Calculated properties

Calculations on an adsorbed Cu monomer on a pseudomorphic Pd double layer on W(110) with transition-state theory on PBEsol with r2SCAN+rVV10's prefactor (remark: not checked against measurements; probably depends on the cell's size; the added element's arrangement is assumed; the prefactor is assumed, and may be tenfold off) yield an exchange rate per path with a surface atom at 25 °C of 0.067 s⁻¹, an exchange rate per path with a surface atom at 100 °C of 38 s⁻¹, an exchange rate per path with a surface atom at 250 °C of 54000 s⁻¹ and an exchange rate per path with a surface atom at 400 °C of 3e+06 s⁻¹.
With transition-state theory on PBEsol with r2SCAN+rVV10's prefactor, we obtain for an individual Mn atom on the (100) surface of Cu (remark: the same calculation in r2SCAN+rVV10 missed its lab check on barriers; the prefactor is assumed, and may be tenfold off) an exchange rate per path with a surface atom at 25 °C of 0.0011 s⁻¹, an exchange rate per path with a surface atom at 100 °C of 1.4 s⁻¹, an exchange rate per path with a surface atom at 250 °C of 5000 s⁻¹ and an exchange rate per path with a surface atom at 400 °C of 460000 s⁻¹.
With transition-state theory on r2SCAN+rVV10, we obtain for a single Ru adatom on the Mo(110) surface whose outermost layer is one-quarter In (remark: not checked against measurements; the added element's arrangement is assumed; the prefactor is assumed, and may be tenfold off) an exchange rate per path with a surface atom at 25 °C of 9e-21 s⁻¹, an exchange rate per path with a surface atom at 100 °C of 2.8e-14 s⁻¹, an exchange rate per path with a surface atom at 250 °C of 6.9e-07 s⁻¹ and an exchange rate per path with a surface atom at 400 °C of 0.0086 s⁻¹.
Calculations on a single Ru adatom on Ta(110) with Zn in a quarter of its top layer with transition-state theory on PBEsol with r2SCAN+rVV10's prefactor (remark: not checked against measurements; the added element's arrangement is assumed; the prefactor is assumed, and may be tenfold off) yield an exchange rate per path with a surface atom at 25 °C of 0.0075 s⁻¹, an exchange rate per path with a surface atom at 100 °C of 6.6 s⁻¹, an exchange rate per path with a surface atom at 250 °C of 15000 s⁻¹ and an exchange rate per path with a surface atom at 400 °C of 1.1e+06 s⁻¹.
With transition-state theory on RPBE with r2SCAN+rVV10's prefactor, we obtain for a single Ir adatom on one layer of pseudomorphic Cu on Ir(111) (remark: not checked against measurements; the added element's arrangement is assumed; the prefactor is assumed, and may be tenfold off) an exchange rate per path with a surface atom at 25 °C of 1.2e+06 s⁻¹, an exchange rate per path with a surface atom at 100 °C of 2.2e+07 s⁻¹, an exchange rate per path with a surface atom at 250 °C of 6e+08 s⁻¹ and an exchange rate per path with a surface atom at 400 °C of 3.8e+09 s⁻¹.
Calculations on an individual Ni atom on the (111) surface of Al with transition-state theory on r2SCAN+rVV10 (remark: this method missed its lab check on barriers; the prefactor is assumed, and may be tenfold off) yield an exchange rate per path with a surface atom at 25 °C of 4.1e+06 s⁻¹, an exchange rate per path with a surface atom at 100 °C of 6.2e+07 s⁻¹, an exchange rate per path with a surface atom at 250 °C of 1.4e+09 s⁻¹ and an exchange rate per path with a surface atom at 400 °C of 7.6e+09 s⁻¹.
Calculations on a single Co adatom on the Ru(0001) surface whose outermost layer is one-quarter Si with transition-state theory on r2SCAN+rVV10 with PBEsol's prefactor (remark: not checked against measurements; the slab's magnetism may be an artefact; the added element's arrangement is assumed; the prefactor is assumed, and may be tenfold off) yield an exchange rate per path with a surface atom at 25 °C of 0.0024 s⁻¹, an exchange rate per path with a surface atom at 100 °C of 2.8 s⁻¹, an exchange rate per path with a surface atom at 250 °C of 9200 s⁻¹ and an exchange rate per path with a surface atom at 400 °C of 810000 s⁻¹.
Calculations on a single Mo adatom on Ag(100) with transition-state theory on r2SCAN+rVV10 (remark: this method missed its lab check on barriers; the prefactor is assumed, and may be tenfold off) yield an exchange rate per path with a surface atom at 25 °C of 17 s⁻¹, an exchange rate per path with a surface atom at 100 °C of 3100 s⁻¹, an exchange rate per path with a surface atom at 250 °C of 1.1e+06 s⁻¹ and an exchange rate per path with a surface atom at 400 °C of 3e+07 s⁻¹.
With transition-state theory on r2SCAN+rVV10 with RPBE's prefactor, we obtain for a single Ni adatom on the Ni(110) surface (remark: this method missed its lab check on barriers; the prefactor is assumed, and may be tenfold off) an exchange rate per path with a surface atom at 25 °C of 31000 s⁻¹, an exchange rate per path with a surface atom at 100 °C of 1.1e+06 s⁻¹, an exchange rate per path with a surface atom at 250 °C of 7e+07 s⁻¹ and an exchange rate per path with a surface atom at 400 °C of 6.8e+08 s⁻¹.
With transition-state theory on r2SCAN+rVV10 with RPBE's prefactor, we obtain for a single Cu adatom on Co(0001) with Sb in a quarter of its top layer (remark: not checked against measurements; the added element's arrangement is assumed; the prefactor is assumed, and may be tenfold off) an exchange rate per path with a surface atom at 25 °C of 0.00029 s⁻¹, an exchange rate per path with a surface atom at 100 °C of 0.43 s⁻¹, an exchange rate per path with a surface atom at 250 °C of 1800 s⁻¹ and an exchange rate per path with a surface atom at 400 °C of 180000 s⁻¹.
With transition-state theory on PBEsol, we obtain for an individual Cu atom on the (100) surface of Pd (remark: the same calculation in r2SCAN+rVV10 missed its lab check on barriers; the prefactor is assumed, and may be tenfold off) an exchange rate per path with a surface atom at 25 °C of 0.00099 s⁻¹, an exchange rate per path with a surface atom at 100 °C of 1.3 s⁻¹, an exchange rate per path with a surface atom at 250 °C of 5000 s⁻¹ and an exchange rate per path with a surface atom at 400 °C of 480000 s⁻¹.
With transition-state theory on PBEsol, we obtain for an individual Ru atom on the (110) surface of Rh (remark: the same calculation in r2SCAN+rVV10 missed its lab check on barriers; functionals disagree on its spin; the prefactor is assumed, and may be tenfold off) an exchange rate per path with a surface atom at 25 °C of 1.3 s⁻¹, an exchange rate per path with a surface atom at 100 °C of 340 s⁻¹, an exchange rate per path with a surface atom at 250 °C of 190000 s⁻¹ and an exchange rate per path with a surface atom at 400 °C of 6.4e+06 s⁻¹.
Calculations on a single Mo adatom on Mg(0001) with transition-state theory on PBEsol with r2SCAN+rVV10's prefactor (remark: the same calculation in r2SCAN+rVV10 missed its lab check on barriers; the prefactor is assumed, and may be tenfold off) yield an exchange rate per path with a surface atom at 25 °C of 2.8e+09 s⁻¹, an exchange rate per path with a surface atom at 100 °C of 9.2e+09 s⁻¹ and an exchange rate per path with a surface atom at 250 °C of 3.6e+10 s⁻¹.